Computed values

* Ge23RuN32 (space group P-43m), (110) surface plane: r2SCAN meta-GGA (remark: may be polar) specific surface energy 2.35 J/m^2
* Sr3Ge2Sb4 (space group Cc): r²SCANh calculated electronic band gap 0.94 eV
* Rh2Ge3Te3 (space group R-3), (10-11) surface plane: r2SCAN meta-GGA work function 4.67 eV
* Zr5Ge3Te (space group C2/c), (100) surface: r2SCAN meta-GGA work function 3.82 eV
* Hf3ZrO6 (space group Cmm2): DFT-LDA B0 276 GPa
* ReSbSiO8 (space group C2221): HSE06 hybrid DFT calculated smallest valence-to-conduction band separation at the same k-point 4.04 eV, calculated Eg (with SOC) 4.04 eV
* V2Ge2C (space group P63/mmc): r2SCAN meta-GGA B0 165 GPa
* PrFeGe2 (space group P-1): r2SCAN meta-GGA (remark: 4f moments left out) net magnetic moment μ 0.00 μ_B/atom
* GdTiNbO6 (space group P21/c): HSE06 hybrid DFT calculated electronic band gap 5.04 eV
* ferric vanadate-II: HSE06 hybrid DFT calculated electronic band gap 3.40 eV; vs experimental value: FeVO4 (phase I, P-1): band gap = 2.1 eV
* Ca7Ga16SiSe16S16 (space group P2): r²SCANh enthalpy of formation -1.15 eV per atom
* gallium monoxide (space group Pnnm): rev-vdW-DF2 net magnetic moment μ 0.00 μ_B/atom
* AgCuTh2N2Se2 (space group Pccm), (010) surface plane, slab: large: the study of adsorption in HSE06+D4 (starting from r²SCAN's structures) ΔE_ads(CO) at the HSE06-D4 level -0.44 eV
* Zn6CF16 (space group I-43m): r2SCAN meta-GGA D_calc 2.23 g/cm^3, energy relative to competing phases 161 meV/atom, cohesive energy per atom 3.63 eV per atom
* In2HfO3 (space group Pnma): r²SCAN+rVV10 enthalpy of formation -2.18 eV per atom
* LiSr2SiF (space group Pmma): HSEsol net magnetic moment μ 0.00 μ_B/atom